A (10-11)-oriented surface of rhombohedral Sn4Cu2Ag in #166 (3.7 Å film) was studied in HSE (remark: doubtful: it includes the strain energy of another functional's geometry), where its surface formation energy equals 0.51 J/m2.
Within r²SCAN, the (10-10) surface of Ta2MoN3 in P-62m (13.4 Å film) is found to have a near-Fermi-level density of states (DOS, window half-width ≈ 0.2 eV) of 0.468 states/eV per atom.
Within rev-vdW-DF2, a (110)-oriented surface of cubic MoW2Ta in #216 (6.7 Å film) is found to have a near-Fermi-level density of states (DOS, window half-width ≈ 0.2 eV) of 1.033 states/eV per atom.
A neutral Hf vacancy (14-fold site) in Hf2Zr2O in P4/mmm (40-atom cell) was studied in r²SCAN, where its near-Fermi-level density of states (DOS, window half-width ≈ 0.4 eV) equals 0.773 states/eV per atom.